| Compound | System | Theory | Remark | Result |
|---|---|---|---|---|
| H-terminated Si0.5Ge0.5(100)-(2×1) (one H per dimer atom) | F atom (bonded to Si of the surface; F-surface Si 1.65 Å) of reacted ClF3 (split into Cl (on Si) and 3 × F (on Si)), at a coverage of 0.82/nm² | r²SCAN ΔSCF on r²SCAN+rVV10 geometries | not checked against measurements; one random arrangement of the alloy; other products may be lower | ΔBE(F 1s) relative to the site-averaged value for F bonded to Cl in gas-phase ClF3 -2.83 eV; initial-state part of the F 1s shift (relative to F bonded to Cl in gaseous ClF3, the mean over its unlike such atoms) -0.84 eV; final-state (screening) part of the F 1s shift (relative to F bonded to Cl in gaseous ClF3, the mean over its unlike such atoms) -1.99 eV |
| (100) germanium with a 2×1 dimer reconstruction and every dimer atom singly H-terminated | etch step (*Ge)2(*GeH)GeF + HCl(g) → (*Ge)(*GeH)GeClF + *GeH (HCl breaking the Ge-Ge back bond), computational cell spanning 1.28 nm² in the surface plane | HSE06-D3(BJ)//r²SCAN+rVV10 | its k-points omit Γ, so the gap may be too wide | calculated gap between the highest occupied and lowest unoccupied levels of the thin slab before reaction, including surface states 1.75 eV; E_HOMO − E_vac of the slab before reaction -5.41 eV; lowest unoccupied level of the slab relative to the vacuum level before reaction -3.66 eV; calculated thin-slab band gap including surface states at the transition state 1.73 eV; calculated Eg of the thin slab with adsorbed products, surface states included 1.79 eV |
| Si2N2O-on-silicon system with (001) substrate orientation | N atom (bonded to 2 Si at 1.63 to 1.64 Å with an angle of 153°; 0.0 Å from the defect's centre; 4.5 Å into the amorphous Si2N2O from the interface) at an N dangling bond (backed by two Si) (charge -1; 4.5 Å into the amorphous Si2N2O from the interface) in a stack | PBEsol ΔSCF on HSE06 geometries | atoms' shifts narrowly missed their lab check; one small model of the interface | EB − ⟨EB⟩ for N 1s (average taken inside the amorphous Si2N2O without the defect) -2.50 eV; initial-state contribution to the N 1s core-level shift relative to the mean line position inside defect-free amorphous Si2N2O -2.26 eV; total minus initial-state N 1s BE shift, both measured from the mean line inside the amorphous Si2N2O with the defect absent -0.24 eV |
| gas-phase YCl2 fragmenting into YCl and atomic chlorine | - | B2GP-PLYP-D3(BJ)//ωB97X-D3(BJ) | not checked against measurements | BDE at 0 K 4.94 eV |
| dissociation of adsorbed HI into H* and I* on Rh(111) at an I precoverage of 6.0 nm⁻² | 1.01 nm² of surface per periodic cell | r²SCAN+rVV10//rev-vdW-DF2 | the same calculation in rev-vdW-DF2 missed its lab check on clean surfaces' barriers; any barrier to entering the layer is left out; the saddle is mainly another motion than the bond's breaking; the slab's lower magnetic state isn't used | transition-state energy relative to the gas-phase reactant -0.53 eV |
| CsCl-type RhGa | at the r2SCAN equilibrium geometry | DFT (PBEsol) | - | areal ballistic conductance for transport normal to the (001) plane 0.583 ×10¹⁵ S/m²; areal ballistic conductance for transport normal to the (110) plane 0.511 ×10¹⁵ S/m²; areal ballistic conductance for transport normal to the (111) plane 0.526 ×10¹⁵ S/m² |
| lone W adatom at a step of Cu(100) whose edge runs along a close-packed row | - | transition-state theory on PBEsol with r²SCAN+rVV10's prefactor | the same calculation in r2SCAN+rVV10 missed its lab check on barriers; the adatom is metastable, as it's lower once it enters or rearranges the surface; functionals disagree on its spin; the prefactor is assumed, and may be tenfold off | Γex per path for step descent at 25 °C 6.2e+07 s⁻¹; Γex per path for step descent at 100 °C 5.1e+08 s⁻¹; Γex per path for step descent at 250 °C 5.7e+09 s⁻¹; Γex per path for step descent at 400 °C 2.2e+10 s⁻¹ |
| an isolated pair of neutral S and Fe atoms | lowest electronic state found, classical scattering by the repulsive part of the potential, by centre-of-mass energy | scalar-relativistic LDA | not checked against measurements | momentum-transport cross section for collisions at 100 eV 2.83 Å²; momentum-transport cross section for collisions at 300 eV 1.76 Å²; momentum-transport cross section for collisions at 1000 eV 0.896 Å²; momentum-transport cross section for collisions at 3000 eV 0.418 Å² |